First-principles data

* Si dangling bond (backed by three C) with added S near the interface of nitrided SiO2 on the polar faces of 4H-SiC, 0.7 Å into 4H-SiC from interface 1, Si face (0001) of 4H-SiC against nitrided SiO2: r2SCAN (remark: one site in one model; a lower structure may be missing; its depth differs with its charge; the same calculation in HSE06 missed its lab check) trap energy ET − EV for the 0/-1 transition, with EV of 4H-SiC 1.20 eV